| formula | case | method | remark | onset of the O K-edge absorption (where the cross-section reaches 0.25 Mb) [eV] | centroid of the O K-edge absorption (over 528 to 548 eV) [eV] | peak energy of the O K-edge absorption (1st of 5 peaks) [eV] | peak energy of the O K-edge absorption (2nd of 5 peaks) [eV] | peak energy of the O K-edge absorption (3rd of 5 peaks) [eV] | peak energy of the O K-edge absorption (4th of 5 peaks) [eV] |
|---|---|---|---|---|---|---|---|---|---|
| amorphous InGaZnO4 quenched at 270 K/ps | O atom (neighbours Zn at 1.93 Å (which has 4 O), Zn at 1.94 Å (3 O), Zn at 1.98 Å (4 O), In at 2.34 Å (6 O)), defect-free, melt-quenched sample 6, broadened by 1 eV, energy scale aligned to the experimental peak of ZnO | r²SCAN with half a core hole | such values missed their lab check; a learned potential made the glass | 531.93 | 538.82 | 534.8 | 536.9 | 540.6 | 542.4 |